DFT results

[r²SCAN] Hf₃Sc₅ in Pmm2: nearest-neighbour Hf–Hf distance = 3.15 Å, first-neighbor distance r(Sc–Hf) = 3.15 Å, nearest-neighbour Sc–Sc distance = 3.19 Å
[r²SCAN+rVV10] Ag₂BaBr₄ in I-42d: first-neighbor distance r(Ag–Br) = 2.72 Å, first-neighbor distance r(Ba–Br) = 3.20 Å